When N_S (site 2 of 2) in La8As3PS4 (space group R-3m, #166) (1 in 8) is calculated with DFT-r2SCAN, the substitution energy is 2.75 eV.
We ran DFT (LDA) on neutral As_Se (site 1 of 2) in Y6GaAs2Se3 (space group C2/m, #12) (36-atom cell) and found that its density of electronic states g(E) within roughly 0.4 eV on either side of the Fermi level is 0.310 states/eV per atom.
We ran DFT-PBEsol on the (11-20) surface of Cu2SnP2 (space group P-3m1) (7.6 Å film) and found that its density of electronic states g(E) within roughly 0.2 eV on either side of the Fermi level is 0.462 states/eV per atom.
When the (010) surface of In3AsS3 (space group Cm) (4.0 Å film) is calculated with r2SCAN+rVV10, the specific surface energy is 0.41 J/m2.